Computed values

formula & space group & case & theory & remark & result \\
\hline
MgGe2SiO5 & P3m1 & - & rVV10 & - & V/N 13.5 Å³ per atom \\
WSnSe4 & P3m1 & - & r2SCAN+rVV10 & - & ΔHf -0.29 eV atom⁻¹ \\
Cd2SeTe & P-4m2 & - & PBEsol0 & - & calculated bandgap 1.97 eV \\
KLaHf2O6 & Amm2 & - & PBE0@PBE & - & calculated bandgap 6.19 eV \\
VTaNb2N4 & P3m1 & P3m1 configuration, 14% heteroatomic pairs & DFT-PBEsol & - & ΔHf -1.34 eV atom⁻¹ \\
ZrTiSi2 & Pmc21 & - & DFT-r2SCAN & - & calculated bandgap 0.00 eV \\
ZrMoO4 & P21 & +3% uniaxial strain along [001] & DFT-PBEsol & - & unit cell dimension a 5.019 Å; lattice parameter b 4.997 Å; lattice parameter c 5.384 Å; mass per unit volume 6.324 g/cc; average nearest-neighbour interatomic distance 2.045 Å; minimum distance from Mo to its nearest neighbors 1.986 Å \\
MgSn3O4 & - & freestanding sheet & DFT-HSE06 & doubtful & electron affinity (EA) 2.37 eV \\